{"formula": "Cd2CsIn13LiPt8", "sg": "P4/nmm", "xc": "r2SCAN+rVV10", "crystallographic density D_x [g/cm3]": 10.40, "formation energy ΔE_cp relative to the most competing phases [meV per atom]": 18, "E_coh per atom [eV/atom]": 4.07, "N(E_F) [per eV per atom]": 0.35}